Simulation summary

cubic BN (+2% biaxial strain in the (111) plane) was studied in DFT-LDA, where its electron effective mass equals 0.39 m₀.
Na$_{2}$HI (P4/mmm) was studied in GGA-PBEsol (remark: doubtful), where its electron effective mass equals 0.41 m₀.
T2-MgAl$_{2}$C$_{2}$ (+1.6% biaxial strain in the (11-20) plane, other dimensions held) was studied in SCAN, where its electron effective mass equals 0.36 m₀.
cristobalite-type BPO$_{4}$ (+1% biaxial strain in the (100) plane) was studied in r²SCAN, where its electron effective mass equals 0.56 m₀.
ScGaPAs (P3m1) was studied in PW91, where its electron effective mass equals 0.09 m₀.
Within GGA-PBEsol, BeZn$_{2}$S$_{3}$ (P3m1) is found to have an electron effective mass of 0.22 m₀.
Within r2SCAN+D3(BJ), InAl$_{3}$P$_{4}$ (P$\bar{4}$m2) (on the lattice of InGa3P4) is found to have an electron effective mass of 0.33 m₀.
sulvanite-type Cu$_{3}$NbSe$_{4}$ was studied in WC, where its electron effective mass equals 1.05 m₀.
AlN (-2% biaxial strain in the (0001) plane) was studied in DFT-LDA, where its electron effective mass equals 0.32 m₀.
Al$_{2}$AsSb (P$\bar{4}$m2) (at 1 GPa) was studied in RPBE, where its electron effective mass equals 0.16 m₀.
Within DFT-LDA, MgCdSe$_{2}$ (P3m1) (on the lattice of MgZnSe2) is found to have an electron effective mass of 0.13 m₀.
GaAl$_{2}$N$_{3}$ (I4/mmm) (+3% uniaxial strain along [100]) was studied in GGA-PBE, where its electron effective mass equals 0.35 m₀.
Within GGA-PBEsol, InGaBN$_{3}$ (Imm2) is found to have an electron effective mass of 0.18 m₀.
Within PW91, antifluorite Na2Se (Fm-3m) is found to have an electron effective mass of 0.24 m₀.
Within AM05, GaBNP (P3m1) (+2.4% biaxial strain in the (0001) plane) is found to have an electron effective mass of 0.24 m₀.
Within r²SCAN, B$_{2}$NP (P3m1) is found to have an electron effective mass of 0.40 m₀.